{"compound": "CeAuIn", "space_group": "P-62m", "method": "DFT (r2SCAN)", "energy width ΔE of the hyperbolic window [eV]": 0.00, "interband ε_2 averaged over 800–2500 nm": 35}
{"compound": "LaFe3Si2", "space_group": "P63/mmc", "method": "DFT (r2SCAN)", "energy width ΔE of the hyperbolic window [eV]": 0.00, "interband ε_2 averaged over 800–2500 nm": 32}
{"compound": "Y4RuAl", "space_group": "C2/c", "method": "DFT (r2SCAN)", "energy width ΔE of the hyperbolic window [eV]": 0.00, "interband ε_2 averaged over 800–2500 nm": 34}
{"compound": "SrRhSi3", "space_group": "I4mm", "method": "DFT (r2SCAN)", "energy width ΔE of the hyperbolic window [eV]": 0.00, "interband ε_2 averaged over 800–2500 nm": 51}